{"compound": "Si(111), with one H on each top Si atom, then modified (H replaced by I: 0.9 per nm²)", "system": "recoil ejection of I from the surface, kick along the outward normal to the I atom, which has 1 I-Si bond to the surface and is outermost, 1.15 nm² cell at 0 K, one trajectory after a recoil of 4.247 eV", "method": "r²SCAN molecular dynamics", "local magnetic moment in the atomic spheres of the I at 20.59 fs [Bohr magnetons]": 0.00, "local magnetic moment in the atomic spheres of the I at 44.79 fs [Bohr magnetons]": 0.00, "local magnetic moment in the atomic spheres of the I at 73.39 fs [Bohr magnetons]": 0.00, "local magnetic moment in the atomic spheres of the I at 108.59 fs [Bohr magnetons]": 0.00, "local magnetic moment in the atomic spheres of the I at 156.99 fs [Bohr magnetons]": 0.40}